{"formula": "Hf0.75Zr0.25O2 in the orthorhombic Pbcn structure with 6.25% Ga on the cation sublattice and 1.56% charge-compensating vacancies on the O sublattice", "case": "cell and ions relaxed to zero stress, single Hf23Zr7Ga2O63 SQS cell", "xc": "HSE06 on r²SCAN+rVV10 geometries", "remark": "not checked against measurements", "highest occupied level relative to that of the polar Pca2_1 phase, aligned at the anions [eV]": -0.30, "conduction-band-minimum shift from the polar Pca21 phase's value, anion-aligned [eV]": -0.17}